Calculated properties

Compound, Case, Theory, Remark, Result
bare Cu(111), "reaction AlHMe2 → AlHMe* + Me* (AlHMe2 = hydridodimethylaluminium) at a full inhibitor layer of butanethiol (bound by BuSH → C4H9S* + ½ H2; 6.1 per nm²), 1.48 nm² cell", rev-vdW-DF2//r2SCAN+rVV10, "not checked against measurements; the inhibitors move aside, over an unknown barrier", E(adsorbed products) − E(separated reactants) 0.83 eV
"hydroxylated wurtzite ZnO(0001), with 5.6 bridging OH per nm²", "reaction Ru(tmm)(CO)3 → RuC7H6O3* (in which the surface's O-H bond parts; Ru(tmm)(CO)3 = tricarbonyl(trimethylenemethane)ruthenium) at a full inhibitor layer of (dimethylamino)trimethylsilane (bound by SiMe3(NMe2) + H* → SiC3H9* + C2H7N; 2.8 per nm²), 1.44 nm² cell, gas at 10 Pa", transition-state theory on rev-vdW-DF2//r2SCAN+rVV10, "not checked against measurements; the polar slab has an unscreened field; the product can fall back, so it assumes a further step that takes 1 s; with estimated vibrations", "log10(net TOF / s⁻¹) at 150 °C, without competing reactions -31.4; log10(net TOF / s⁻¹) at 250 °C, without competing reactions -28.3; log10(net TOF / s⁻¹) at 350 °C, without competing reactions -26.2"
bare TiN(100), "reaction [C7H5O2]* + Ru(tmm)(CO)3 → [C7H5O2]Ru(tmm)(CO)2* + CO (Ru(tmm)(CO)3 = tricarbonyl(trimethylenemethane)ruthenium) at a full inhibitor layer of benzoic acid (bound by PhCOOH → C7H5O2* + ½ H2; 5.6 per nm²), 1.78 nm² cell, gas at 10 Pa", transition-state theory on r2SCAN+rVV10, "not checked against measurements; a structure isn't fully relaxed; from a constrained structure, not a true saddle; its electronic state is in doubt; other bonds change too; with estimated vibrations", "log₁₀ of the Arrhenius prefactor for the surface reaction starting from the adsorbed state, in s⁻¹, at 250 °C 11.3; base-10 logarithm of the unimolecular rate constant from the adsorbed state in s⁻¹ at 250 °C -140.3"
"hydroxylated m-HfO₂(1̄11) (2.3 terminal OH/nm², 2.3 bridging OH/nm²)", "HfCl4 adsorbed on a full inhibitor layer of (dimethylamino)trimethylsilane (bound by SiMe3(NMe2) + H* → SiC3H9* + C2H7N; 3.1 per nm²), less one molecule per cell,, surface cell area 1.31 nm²", HSE06-D3(BJ)//r2SCAN+rVV10, not checked against measurements; the reference layer relaxed to a lower form, ΔE_ads for the molecularly adsorbed state (negative = stable) -2.81 eV
bare W(110), "reaction MoCl5 → MoCl5* (between the inhibitors) at a full inhibitor layer of C6H6 (bound by C6H6 → C6H5* + ½ H2; 2.7 per nm²), 1.48 nm² cell, gas at 10 Pa", transition-state theory on optB88-vdW//r2SCAN+rVV10, "not checked against measurements; each molecule is taken to wait as the bound ion; from a constrained structure, not a true saddle; the adsorbed precursor is ionized, so this holds only at about one per cell; the inhibitors move aside, over an unknown barrier; the top may be a constrained point on the way into the layer; the top may be too high; with estimated vibrations", base-10 logarithm of the unimolecular rate constant from the adsorbed state in s⁻¹ at 400 °C -1.2
bare Mo(110), "reaction MoF6 → MoF4* + F* + F* at a full inhibitor layer of acetic acid (bound by AcOH → C2H3O* + O* + ½ H2; 3.9 per nm²), 1.54 nm² cell", optB88-vdW//r2SCAN+rVV10, not checked against measurements, E(adsorbed products) − E(separated reactants) -1.73 eV
"dehydrated surface of amorphous SiO₂ bearing strained, exposed Si centers and 1.4 free OH groups per square nanometer", "reaction O-H* + Hf(NMe2)4 → O-Hf(NMe2)3* + HNMe2 (Hf(NMe2)4 = tetrakis(dimethylamido)hafnium) at a full inhibitor layer of aniline (bound by aniline → C6H6N* + H*; 1.4 per nm²), 10 Pa gas pressure, 1.45 nm² cell", transition-state theory on r2SCAN+rVV10, "not checked against measurements; from a constrained structure, not a true saddle; one patch of a glass that a learned potential made; the slab has a lower form; with estimated vibrations", activation energy for reaction out of the adsorbed state from the Arrhenius equation at 250 °C 0.71 eV; base-10 logarithm of the unimolecular rate constant from the adsorbed state in s⁻¹ at 250 °C 6.3; base-10 logarithm of the reverse rate coefficient in s⁻¹ at 250 °C 7.8; log10 of the reaction probability per impingement at T = 250 °C 0.0
unpassivated (111)-oriented CoSi₂ with a terminal Si-Co-Si trilayer, "reaction [C6H6N]* + MoCl5 → Cl* + [C6H6N]MoCl4 at a full inhibitor layer of aniline (bound by aniline → C6H6N* + H*; 3.6 per nm²), less one molecule per cell,, 10 Pa gas pressure, 1.10 nm² cell", transition-state theory on rev-vdW-DF2//r2SCAN+rVV10, "not checked against measurements; from a constrained structure, not a true saddle; with estimated vibrations", activation energy for reaction out of the adsorbed state from the Arrhenius equation at 400 °C 0.28 eV; base-10 logarithm of the unimolecular rate constant from the adsorbed state in s⁻¹ at 400 °C 11.1; log10 of the reaction probability per impingement at T = 400 °C 0.0
"bare Cu(111) versus dried amorphous SiO2, with strained, exposed Si and 1.4 free OH per nm²", "initial uptake of HfCl4 with no inhibitor, precursor partial pressure 10 Pa", transition-state theory on r2SCAN+rVV10 (no better than guessing on published processes), "this method missed its lab check on sticking probabilities; first steps on ideal surfaces, not a film's selectivity; one patch of a glass that a learned potential made; the limits are for a further step that takes 1 s or no time; the slab has a lower form; this approach missed its lab check on selectivity; uptake on dried SiO2 may be too high", lower limit of log10 of the uptake rate on Cu(111) over that on dried SiO2 (150 °C) -3.0; lower limit of log10 of the uptake rate on Cu(111) over that on dried SiO2 (250 °C) -5.5; lower limit of log10 of the uptake rate on Cu(111) over that on dried SiO2 (350 °C) -7.2; upper limit of log10 of the uptake rate on Cu(111) over that on dried SiO2 (150 °C) 0.0; upper limit of log10 of the uptake rate on Cu(111) over that on dried SiO2 (250 °C) 0.0; upper limit of log10 of the uptake rate on Cu(111) over that on dried SiO2 (350 °C) 0.0
bare Rh(111) surface, "reaction [C6H6N]* + HfCl4 → Cl* + [C6H6N]HfCl3 at a full inhibitor layer of aniline (bound by aniline → C6H6N* + ½ H2; 3.0 per nm²), surface cell area 0.99 nm²", r2SCAN+rVV10, not checked against measurements; r2SCAN+rVV10's magnetism here may be an artefact, E(adsorbed products) − E(separated reactants) -1.57 eV
wurtzite CoO(0001) with 5.7 bridging OH per nm² (a model of native cobalt oxide), "reaction O-H* + Ru(EtCp)2 → O-Ru(EtCp)* + EtCpH (Ru(EtCp)2 = bis(ethylcyclopentadienyl)ruthenium) at a full inhibitor layer of (dimethylamino)trimethylsilane (bound by SiMe3(NMe2) + H* → SiC3H9* + C2H7N; 2.8 per nm²), less one molecule per cell,, surface cell area 1.40 nm²", optB88-vdW//r2SCAN+rVV10, not checked against measurements; this method nearly closes the oxide's gap, "apparent activation energy relative to the separated reactants 1.43 eV; E_a from the adsorbed state 2.61 eV; shift of the transition-state energy by the inhibitor, inhibited less uninhibited surface, each at its best site 0.80 eV; E(adsorbed products) − E(separated reactants) 0.52 eV; overall energy change of reaction from isolated reactants to isolated products 0.81 eV"
"hydroxylated hexagonal La2O3(0001), with 10.0 OH per nm²", "reaction O-H* + MoO2Cl2 → O-MoOCl2(OH)*, 1.20 nm² cell, gas at 10 Pa", transition-state theory on HSE06-D3(BJ)//r2SCAN+rVV10, "r2SCAN+rVV10 missed its lab check on sticking probabilities; a higher saddle may lie on the way; includes a surface proton's move; other bonds change too; the saddle may be that of another motion; the slab has a lower form; the surface has many forms, and lower ones may exist; with estimated vibrations", base-10 logarithm of the unimolecular rate constant from the adsorbed state in s⁻¹ at 250 °C 3.9
"amorphous MoO3 with 4.1 OH per nm² (a model of molybdenum's native oxide), carrying the product of Ru(chd)(CO)3 → Ru(chd)(CO)2* + CO", "reaction Ru(chd)(CO)2* + H2 → RuH(chd)(CO)2* + H* (with that H on an atom that held the fragment), surface cell area 1.46 nm²", HSE06-D3(BJ)//r2SCAN+rVV10, not checked against measurements; its electronic state is in doubt; one patch of a glass that a learned potential made; the precursor's own reaction is doubtful, E(adsorbed products) − E(separated reactants) -1.20 eV
bare Co(0001) surface, "reaction C4H7O* + H2 → butanal + H* at a full inhibitor layer of butanal (bound by butanal → C4H7O* + ½ H2; 6.1 per nm²), surface cell area 1.47 nm²", r2SCAN+rVV10, the reference surface relaxed to a lower form; the surface rearranged as it relaxed, lower bound on the imaginary frequency of the transition state 397 cm⁻¹; ZPE correction to E_TS (reference: separated reactants) 0.10 eV
amorphous Si3N4 with 4.3 NH2 and 4.3 NH per nm², "HfCl4 adsorbed on a full inhibitor layer of octylphosphonic acid (bound by OctPO3H2 + NH2* → PC8H18O3* + NH3; 4.3 per nm²), 1.16 nm² cell", transition-state theory on optB88-vdW//r2SCAN+rVV10, not checked against measurements; one patch of a glass that a learned potential made; the slab has a lower form; with estimated vibrations, decadic logarithm of the molecular desorption rate constant in s⁻¹ at 150 °C 11.0; decadic logarithm of the molecular desorption rate constant in s⁻¹ at 250 °C 12.1; decadic logarithm of the molecular desorption rate constant in s⁻¹ at 350 °C 12.8
adsorbate-free (010) face of NiSi (Miller indices referred to the Pnma cell with b shortest), "reaction [C6H5N]H* + Ru(EtCp)2 → [C6H5N]Ru(EtCp)* + EtCpH (Ru(EtCp)2 = bis(ethylcyclopentadienyl)ruthenium) at a full inhibitor layer of aniline (bound by aniline → C6H6N* + H*; 2.7 per nm²), less one molecule per cell,, surface cell area 1.13 nm²", r2SCAN+rVV10, "not checked against measurements; from a constrained structure, not a true saddle; the slab has a lower form", apparent activation energy relative to the separated reactants 2.87 eV
"GaN(0001), with OH on three in four of the top Ga atoms and H2O on the rest", "MoO2Cl2 adsorbed, 1.05 nm² cell, gas at 10 Pa", transition-state theory on HSE06-D3(BJ)//r2SCAN+rVV10, not checked against measurements; includes a rearrangement of the surface; the polar slab has an unscreened field; the slab has a lower form, "log10 of the equilibrium fractional coverage of the molecular (non-dissociated) precursor state at 250 °C, ignoring its reactions -0.4"
"Si(100)-(2×1), with one NH2 and one H on each dimer, and every NH2 on the same side of the row", "reaction N-H* + MoO2Cl2 → N-MoO2Cl* + HCl, 1.18 nm² cell", optB88-vdW//r2SCAN+rVV10, not checked against measurements; the adsorbed by-product has given its proton to another atom, "E(adsorbed products) − E(separated reactants) -0.96 eV; byproduct desorption energy, E_des 0.87 eV"
bare Ru(0001) versus α-cristobalite SiO2(101) with 4.9 Si-H per nm², "initial uptake of bis(cyclopentadienyl)ruthenium with no inhibitor, precursor partial pressure 10 Pa", transition-state theory on r2SCAN+rVV10 (no better than guessing on published processes), "this method missed its lab check on sticking probabilities; first steps on ideal surfaces, not a film's selectivity; this approach missed its lab check on selectivity; uptake on Ru(0001) may be too high", log10 of the uptake rate on Ru(0001) over that on H-terminated cristobalite (150 °C) 28.4; log10 of the uptake rate on Ru(0001) over that on H-terminated cristobalite (250 °C) 22.9; log10 of the uptake rate on Ru(0001) over that on H-terminated cristobalite (350 °C) 19.3
disordered RuO₂ adlayer on Ru(0001) with surface OH coverage of 3.8 per nm² (model of native RuOx on Ru), "reaction O-H* + HfCpCl3 → O-HfCl3* + CpH (HfCpCl3 = trichloro(cyclopentadienyl)hafnium), surface cell area 1.57 nm²", RPBE//r2SCAN+rVV10, r2SCAN+rVV10 missed its lab check on barriers; a structure isn't fully relaxed; includes a change of the surface's moments; its electronic state is in doubt; one patch of a glass that a learned potential made, E_a from the adsorbed state 1.13 eV
2×1 reconstruction of the Si₀.₅Ge₀.₅ (100) surface terminated with one hydrogen per dimerized atom, "reaction Si-H* + MoF6 → Si-F* + MoHF5, surface cell area 1.22 nm²", optB88-vdW//r2SCAN+rVV10, r2SCAN+rVV10 missed its lab check on barriers; an electron probably moves on adsorption; one random arrangement of the alloy; the path was followed in a higher electronic state, E_a from the adsorbed state 0.96 eV
"Ge(100)-(2×1) with two H per dimer, one on each dimer atom", "SiHCl3 adsorbed, 10 Pa gas pressure, 1.28 nm² cell", transition-state theory on rev-vdW-DF2//r2SCAN+rVV10, not checked against measurements, "log10 of the equilibrium fractional coverage of the molecular (non-dissociated) precursor state at 250 °C, ignoring its reactions -10.3"
"AlN(0001), with NH2 on three in four of the top Al atoms and NH3 on the rest, carrying the product of N-H* + Ru(EtCp)(NC4H4) → N-Ru(EtCp)* + pyrrole", "reaction Ru(EtCp)* + H2 → RuH* + EtCpH, surface cell area 1.00 nm²", HSE06-D3(BJ)//r2SCAN+rVV10, not checked against measurements; the polar slab has an unscreened field; the precursor's own reaction is doubtful, "E(adsorbed products) − E(separated reactants) 1.03 eV; overall energy change of reaction from isolated reactants to isolated products 3.01 eV; byproduct desorption energy, E_des 1.98 eV"
m-ZrO₂(1̄11) hydroxylated with 4.5 bridging OH nm⁻², "reaction Ru(acac)2(CO)2 → Ru(acac)2(CO)* + CO (Ru(acac)2(CO)2 = bis(acetylacetonato)dicarbonylruthenium), 10 Pa gas pressure, 1.33 nm² cell", transition-state theory on rev-vdW-DF2//r2SCAN+rVV10, this method missed its lab check on sticking probabilities; crowded by its periodic images; includes a rearrangement of the surface; the adsorbed molecule has a nearly broken bond; with estimated vibrations, base-10 logarithm of the unimolecular rate constant from the adsorbed state in s⁻¹ at 250 °C -11.3